At the HSE06 level, the (La_Hf–F_O) defect complex in baddeleyite-type HfO2 (remark: the host may rearrange around F_O–La_Hf(+2); the host may rearrange around La_Hf(+2)) shows a binding energy (positive if they attract) (Fermi level at the host's own trapped hole's level) of 0.10 eV. At the r²SCAN level, the (100) surface of alpha-NbO2 (terminated by O over O and Nb) shows a surface energy of 1.12 J/m2.